DFT results

Compound	Symmetry	System	Functional	Maximum refractive index over all polarization directions at a wavelength of 450 nm
Bi$_{2}$InTaO$_{7}$	Imma	gap: G0W0, wavelength: 450, height: 90	r²SCAN with the gap of G0W0 from r²SCAN, with independent particles	2.56